{"compound": "N on O's site in amorphous InGaZnO4 of low density (5.53 g/cm³)", "system": "at an O site originally bonded to In at 2.13 Å, In at 2.16 Å, In at 2.22 Å, In at 2.34 Å", "method": "HISS", "remark": "a learned potential made the glass; not checked against measurements, and a related check on crystals missed; one site in one model", "trap depth E_c − E_t (+/-) [eV]": 1.37, "trap level E_t − E_v (+/-) [eV]": 1.92}